Computed values

r2SCAN+D3(BJ) run on ZnAl2TiO6 (R3, rhombohedral) (remark: doubtful) finished: average electron effective mass = 3.26 m0
r2SCAN meta-GGA run on In6AlP5As2 (R3m) finished: average electron effective mass = 0.07 m0
DFT-LDA run on Ag2HfBr6 (P-31m, trigonal) (remark: doubtful) finished: average electron effective mass = 0.97 m0
r2SCAN meta-GGA run on CaAlPO (P63mc, hexagonal) finished: average electron effective mass = 0.35 m0